Computed values

formula & case & method & remark & result \\
\hline
amorphous HfO2 with 6.7 OH per nm² & reaction O-H* + GeH4 → O-GeH3* + H2, 1.19 nm² cell & HSE06-D3(BJ)//r²SCAN+rVV10 & not checked against measurements; one patch of a glass that a learned potential made & reaction energy with the products still adsorbed, referenced to the separated reactants 0.14 eV; overall reaction energy, separated reactants to separated products 0.25 eV; energy of desorption of the volatile product 0.11 eV \\
stepped silicon (001)-(2×1) surface, rebonded SB edge structure, all other surface sites capped by H & reaction GeCl2(g) → GeCl2* (addition to dangling bonds; the Ge atom bridges the two sites) at two neighbouring rebonded atoms at a step's foot (bare Si and bare Si), in-plane supercell area 4.73 nm² & HSE06-D3(BJ)//r²SCAN+rVV10 & not checked against measurements; other bonds change too & reaction energy relative to the separated reactants -2.29 eV \\
the reaction Mo(NH)(OH)* + H* → Mo(NH)* + H2O* on Mo/N-terminated β-Mo2N(001) & - & rev-vdW-DF2 & this method puts whole depositions too far uphill; the program warned about an electronic state & reaction energy with each species adsorbed separately 2.01 eV \\
*CH₃OH → *CH₃O + *H on the Ni/Si-terminated NiSi(111) facet & - & r²SCAN+rVV10//rev-vdW-DF2 & not checked against measurements & reaction energy with each species adsorbed separately -1.42 eV \\
clean TiN (100) facet & reaction SiMe3Cl → SiC3H9* + Cl* (SiMe3Cl = chlorotrimethylsilane), in-plane cell area 1.16 nm² & rev-vdW-DF2//r²SCAN+rVV10 & not checked against measurements & ΔE_rxn (separated reactants → adsorbed products, surface annealed) -1.11 eV \\
the reaction cyclo[CH(O)CH2CH2CHCHCH2CH2CH]* + O* → cyclo[CCH(O)CH2CH2CHCHCH2CH2]* + OH* on Ir(111) & - & rev-vdW-DF2 & not checked against measurements & reaction energy with each species adsorbed separately -0.27 eV \\
*SiHN(CH₃)₂ → *SiN(CH₃)₂ + *H on Mo₅Si₃(110) (Si-terminated) & - & RPBE//rev-vdW-DF2 & not checked against measurements & reaction energy with each species adsorbed separately -0.40 eV \\
bare W(110) & reaction Mo(NMe2)4 → Mo(NMe2)3* + NMe2* (Mo(NMe2)4 = tetrakis(dimethylamido)molybdenum), 1.13 nm² cell & r²SCAN+rVV10 & not checked against measurements; other bonds change too & reaction energy with the products still adsorbed, referenced to the separated reactants -5.64 eV \\
Ta(CH₃)₂(NH₃)Cl₂* → Ta(CH₃)₂(NH₂)Cl₂* + H* on the N-terminated ε-TaN(101̄1) surface & - & rev-vdW-DF2 & this method puts whole depositions too far uphill & reaction energy with each species adsorbed separately -1.12 eV \\
a-Al₂O₃ slab with 7.2 surface OH per nm² & reaction O-H* + AsH3 → O-AsH2* + H2, in-plane cell area 1.11 nm² & ωB97M-V//r²SCAN+rVV10 & not checked against measurements; a product has no bond to the surface, and might desorb; includes a surface proton's move; one patch of a glass that a learned potential made; the slab has a lower form & reaction energy with the products still adsorbed, referenced to the separated reactants 0.38 eV; overall reaction energy, separated reactants to separated products 0.50 eV; E(separated products) − E(separated reactants), with the surface annealed 0.24 eV; energy of desorption of the volatile product 0.13 eV \\
cyclo[C(CH₂CH₃)(SiI₃)CHCHCHCH]* decomposition to adsorbed ethylcyclopentadienyl and SiI₃* over Si-terminated CoSi₂(111) & - & rev-vdW-DF2 & not checked against measurements & reaction energy with each species adsorbed separately -1.41 eV \\
splitting of adsorbed MoF₄ into adsorbed MoF₃ and one fluorine adatom on the silicon-terminated (101̄1) plane of hexagonal MoSi₂ & - & r²SCAN+rVV10//rev-vdW-DF2 & this method puts whole depositions too far uphill; the surface itself rearranges; a bond is so stretched that an adsorbate may be little more than its pieces & reaction energy with each species adsorbed separately -1.18 eV \\
the reaction RhCp(CO)* → Rh(CO)* + (Cp)* on Rh(211) & - & r²SCAN+rVV10//rev-vdW-DF2 & this method puts whole depositions too far uphill; the slab's lower magnetic state isn't used & reaction energy with each species adsorbed separately 0.03 eV \\
reaction Al(C2H5)2(Cp)* → Al(C2H5)2* + (Cp)* on Al/Sc-terminated Al3Sc(111) & - & r²SCAN+rVV10//rev-vdW-DF2 & this method puts whole depositions too far uphill & reaction energy with each species adsorbed separately -0.93 eV \\
amorphous SiO2 with 4.1 OH per nm², carrying the product of O-H* + Ru(EtCp)(dmpd) → O-Ru(EtCp)* + Hdmpd & reaction Ru(EtCp)* + H2 → RuH(EtCp)* + H* (with that H on an atom that held the fragment), 1.45 nm² cell & HSE06-D3(BJ)//r²SCAN+rVV10 & not checked against measurements; one patch of a glass that a learned potential made; the precursor's own reaction is doubtful; the product is barely a minimum; the reference surface isn't in its lowest form; the reference surface relaxed to a lower form; the slab has a lower form & reaction energy with the products still adsorbed, referenced to the separated reactants 0.38 eV \\
reaction Al(Me-amd)(C2H5)2* → Al(Me-amd)(C2H5)* + C2H5* on Al-terminated RuAl(100) & Me-amd: N,N'-dimethylacetamidinate & RPBE//rev-vdW-DF2 & this method puts whole depositions too far uphill & reaction energy with each species adsorbed separately -0.30 eV \\
amorphous HfSiO4 & reaction Si-O + H2 → Si-H + H-O of one molecule with one Si-O bond, lowest found in a search over such bonds & PBE0-D3(BJ) on r²SCAN+rVV10 geometries & the same calculation in r2SCAN+rVV10 missed its lab check on reaction energies; a learned potential made the glass; the search is unsure in glasses with a metal; the attacked bond doesn't fully break & product-state energy with the free molecule plus empty glass as the zero of energy (negative = more stable) 0.06 eV \\
the reaction OH* → H* + O* on Mo(110) & - & optB88-vdW//rev-vdW-DF2 & not checked against measurements & reaction energy with each species adsorbed separately -1.12 eV \\
amorphous WO₃, OH coverage 4.1 nm⁻² (native WOx model) & reaction pyridine → C5H5N(H)* (in which the surface's O-H bond parts, with what it took from the surface in brackets), in-plane cell area 1.46 nm² & optB88-vdW//r²SCAN+rVV10 & not checked against measurements; one patch of a glass that a learned potential made & reaction energy with the products still adsorbed, referenced to the separated reactants -1.47 eV \\
step in which adsorbed C₂H₅ and adsorbed O react to give adsorbed C₂H₄ and adsorbed OH on Ni(111) & - & optB88-vdW//rev-vdW-DF2 & not checked against measurements & reaction energy with each species adsorbed separately -0.12 eV \\
bare Ru(0001) surface & reaction [C7H5O]* + Hf(NMe2)4 → NMe2* + [C7H5O]Hf(NMe2)3* (Hf(NMe2)4 = tetrakis(dimethylamido)hafnium) at a full inhibitor layer of benzaldehyde (bound by benzaldehyde → C7H5O* + ½ H2; 2.5 per nm²), less one molecule per cell,, in-plane cell area 1.57 nm² & optB88-vdW//r²SCAN+rVV10 & not checked against measurements & reaction energy with the products still adsorbed, referenced to the separated reactants -1.83 eV \\
Ni(CO)₄* dissociation to Ni(CO)₃* + CO* on NiSi₂(111)-Si & - & rev-vdW-DF2 & this method puts whole depositions too far uphill & reaction energy with each species adsorbed separately -0.16 eV \\
step in which adsorbed CHCHCHCCHO and adsorbed O react to give adsorbed CHCHCHCCO and adsorbed OH on Cu(111) & - & RPBE//rev-vdW-DF2 & not checked against measurements & reaction energy with each species adsorbed separately -0.09 eV \\
reaction TiCpCl3* + Al(CH3)3* → Al(CH3)3Cl* + TiCpCl2* on Al-terminated Al3Ti(110) & - & r²SCAN+rVV10//rev-vdW-DF2 & this method puts whole depositions too far uphill; may include the slab's own magnetism & reaction energy with each species adsorbed separately -0.50 eV \\
reaction Ti(CH2)* → Ti* + CH2* on Si-terminated C49-TiSi2(021) (axes a < c < b) & - & r²SCAN+rVV10//rev-vdW-DF2 & this method puts whole depositions too far uphill & reaction energy with each species adsorbed separately -0.02 eV \\
the reaction Hdmap* → dmap* + H* on Al/Ni-terminated NiAl(110) & Hdmap: 1-dimethylamino-2-propanol, dmap: 1-dimethylamino-2-propoxide & optB88-vdW//rev-vdW-DF2 & not checked against measurements & reaction energy with each species adsorbed separately -0.78 eV \\
amorphous InGaZnO4 with 6.9 OH per nm² & reaction O-H* + HfCl4 → O-HfCl3* + HCl at a full inhibitor layer of butanethiol (bound by BuSH + OH* → C4H9S* + H2O; 5.2 per nm²), 1.16 nm² cell & r²SCAN+rVV10 & not checked against measurements; one patch of a glass that a learned potential made; the slab has a lower form & overall reaction energy, separated reactants to separated products -0.61 eV \\
otherwise H-passivated Si(001)-2×1 surface & reaction SnCl4(g) → SnCl3* + Cl* (dissociative adsorption) at neighbouring atoms of two dimers in one row (bare Ge and bare Ge), in-plane supercell area 2.36 nm² & rev-vdW-DF2//r²SCAN+rVV10 & not checked against measurements & reaction energy relative to the separated reactants -2.74 eV \\
elementary step AlH₂(CH₂CHCH₂)* → AlH₂* + CH₂CHCH₂* on CoAl(110) with mixed Al/Co termination & - & r²SCAN+rVV10//rev-vdW-DF2 & this method puts whole depositions too far uphill; the slab's lower magnetic state isn't used & reaction energy with each species adsorbed separately -0.23 eV \\
conversion of cyclo[C(CH₃)(SiI₂)CHCHCHCH]* to cyclo[C(CH₃)(SiI)CHCHCHCH]* + I* over PtSi(011) (Si-terminated, axes chosen so that b < a < c) & - & RPBE//rev-vdW-DF2 & not checked against measurements & reaction energy with each species adsorbed separately -0.36 eV \\
amorphous Si3N4 with 4.3 NH2 and 4.3 NH per nm² & reaction N-H* + MoO2Cl2 → N-MoO2Cl* + HCl at a full inhibitor layer of trichloro(propyl)silane (bound by Si(nPr)Cl3 + H* → SiC3H7Cl2* + HCl; 2.6 per nm²), 1.16 nm² cell & optB88-vdW//r²SCAN+rVV10 & not checked against measurements; its edge-sharing tetrahedra may be unusually reactive; one patch of a glass that a learned potential made; the slab has a lower form & overall reaction energy, separated reactants to separated products 0.55 eV \\
Al–Cl bond cleavage in adsorbed Al(N(CH₃)₂)Cl to give adsorbed Al(N(CH₃)₂) and Cl on Al/Ir-terminated IrAl(110) & - & RPBE//rev-vdW-DF2 & this method puts whole depositions too far uphill & reaction energy with each species adsorbed separately 0.49 eV \\